{"formula": "Mg2SrBa3Te2O12(01-18)", "sg": "R3m", "xc": "DFT-r2SCAN", "specific surface energy [J m-2]": 1.28}
{"formula": "Hf2TaMn3", "sg": "P-3m1", "case": "(10-11) surface, no spin", "xc": "DFT-PBEsol", "specific surface energy [J m-2]": 3.16}
{"formula": "Sr3AgZn intermetallic", "sg": "P2_1/m", "case": "(1 0 -1) face", "xc": "DFT-PBEsol", "specific surface energy [J m-2]": 0.51}
{"formula": "TiPtZn2 intermetallic", "sg": "F-43m", "case": "(1 1 0) face", "xc": "DFT-r2SCAN", "specific surface energy [J m-2]": 1.66}
{"formula": "hafnium titanium boride (HfTiB4)", "sg": "P6/mmm", "case": "(11-24) face", "xc": "DFT-r2SCAN", "specific surface energy [J m-2]": 3.28}
{"formula": "YVO4 (yttrium orthovanadate)", "sg": "I4_1/amd", "case": "(3 1 0) face", "xc": "DFT-r2SCAN", "specific surface energy [J m-2]": 0.81}
{"formula": "Tm4PdTl intermetallic", "sg": "F-43m", "case": "(1 1 1) face", "xc": "DFT-r2SCAN", "specific surface energy [J m-2]": 1.12}
{"formula": "sodium iridium antimonide (NaIr4Sb12)", "sg": "Im-3", "case": "(1 0 0) face", "xc": "DFT-r2SCAN", "specific surface energy [J m-2]": 0.81}
{"formula": "WNi6Al intermetallic", "sg": "P4/mmm", "case": "(1 1 3) face, without spin polarization", "xc": "DFT-r2SCAN", "specific surface energy [J m-2]": 2.42}
{"formula": "NbAs", "sg": "I41md", "case": "(107) surface", "xc": "DFT-r2SCAN", "specific surface energy [J m-2]": 2.04}
{"formula": "Mg5Se4S(0 1 0)", "sg": "Immm", "xc": "DFT-r2SCAN", "specific surface energy [J m-2]": 0.40}
{"formula": "Zr3GeSi(0 1 0)", "sg": "Cmmm", "xc": "DFT-r2SCAN", "specific surface energy [J m-2]": 2.21}